DFT results

Al1 C1 N1 Si1 (space group P3m1)
functional: r²SCAN
formation energy from the elements: -0.46 eV/atom

Bi2SbSe5 (space group C2/m)
functional: r2SCAN+rVV10
formation energy from the elements: -0.33 eV/atom